Simulation summary

the reaction HCOOH* → HCO* + OH* on Mo(321) precovered with 6.3 Br per nm², 1.11 nm² cell | harmonic transition-state theory on optB88-vdW//rev-vdW-DF2 (remark: the same calculation in rev-vdW-DF2 missed its lab check on clean surfaces' barriers; any barrier to entering the layer is left out) | decadic logarithm of the reactive sticking coefficient at 300 °C in the absence of blocking by the layer -0.1
reaction Ir(EtCp)(chd)* → Ir(EtCp)* + chd* on Ir(111) precovered with 5.6 CO per nm², 1.61 nm² cell, chd: 1,3-cyclohexadiene | harmonic transition-state theory on r2SCAN+rVV10//rev-vdW-DF2 (remark: the same calculation in rev-vdW-DF2 missed its lab check on clean surfaces' barriers; the barrier may be too high, as the path starts above the reactants' lowest state; any barrier to entering the layer is left out; DFT didn't follow the whole path; may be too fast, as any rise to the separated fragments isn't counted) | decadic logarithm of the reactive sticking coefficient at 300 °C in the absence of blocking by the layer -4.2